{"compound": "Ga3InAsPSb2", "space_group": "No. 8", "system": "(010) facet, 10.5 Å film", "method": "LDA", "conduction band minimum below the vacuum level [eV]": 4.19}
{"compound": "tantalum pentoxide", "space_group": "No. 59", "system": "(010) facet, 19.5 Å film", "method": "PBEsol", "conduction band minimum below the vacuum level [eV]": 4.73, "lab value": "Ta2O5 (phase not stated): electron affinity 3.3 eV"}
{"compound": "NiBr2", "space_group": "R-3m", "system": "sheet, 3 layers", "method": "PBE+D3(BJ)", "conduction band minimum below the vacuum level [eV]": 5.26}
{"compound": "BiSbS3", "space_group": "No. 160", "system": "two-dimensional (2D) nanosheet, 3 layers", "method": "r2SCAN+rVV10", "remark": "doubtful", "conduction band minimum below the vacuum level [eV]": 5.13}
{"compound": "ZnCd2SSe2", "space_group": "No. 119", "system": "(100) facet, 8.4 Å film", "method": "PBE", "conduction band minimum below the vacuum level [eV]": 4.25}
{"compound": "ZrAsBr", "space_group": "P3m1", "system": "sheet, 5 layers", "method": "PBE+D3(BJ)", "remark": "doubtful", "conduction band minimum below the vacuum level [eV]": 5.95}
{"compound": "silver indium telluride", "space_group": "No. 160", "system": "(11-20) facet, 7.0 Å film", "method": "LDA", "conduction band minimum below the vacuum level [eV]": 4.72}
{"compound": "PtHfS4", "space_group": "No. 10", "system": "two-dimensional (2D) nanosheet, 2 layers", "method": "optB88-vdW", "remark": "doubtful: the cells may differ in a second way, such as a distortion that only some of them made, so their differences needn't come from the stated change", "conduction band minimum below the vacuum level [eV]": 5.49}